Crystal; Case; Functional; Remark; lg(k_rev/s⁻¹), T = 250 °C; log10 of the reactive sticking probability at 250 °C
bare Ru(0001); "reaction C8H18O3P* + H2O → OctPO3H2 + OH* at a full inhibitor layer of octylphosphonic acid (bound by OctPO3H2 → PC8H18O3* + ½ H2; 5.7 per nm²), 1.57 nm² cell, gas at 10 Pa"; transition-state theory on r²SCAN+rVV10; "this method missed its lab check on layers' densities and losses; a higher saddle may lie on the way; other bonds change too"; 12.4; -29.4